Simulation summary

orthorhombic AlGaCuTi (No. 47)
functional: DFT (PBEsol)
ΔHf: -0.4 eV/atom

tetragonal Cu2ScLuO2Te2 (No. 99)
functional: DFT (PBEsol)
ΔHf: -1.7 eV/atom